Simulation summary

Compound, System, Functional, Remark, Ionization energy [eV]
V2O5, ultrathin sheet, r2SCAN, -, 9.19
Sb3InSe2Te4, "ultrathin sheet, in-plane uniaxial ε = +1.5%, ⊥ shortest lattice translation, other dimensions kept constant", PBE, doubtful, 4.98
MoWS4, "ultrathin sheet, uniaxially strained in-plane by +2%, normal to a shortest lattice vector", LDA, -, 6.09
Hf2ZrS2Se4, "sheet, -1% biaxial strain in its plane", HSE06@PBE, -, 6.09
MoWS2Te2, ultrathin sheet, PBEsol, -, 5.12
In2SeS, ultrathin sheet, PBE0@PBE, doubtful, 7.08
GaInTe2, ultrathin sheet, LDA, -, 5.59
SnGeTe2, sheet, MS2, -, 4.53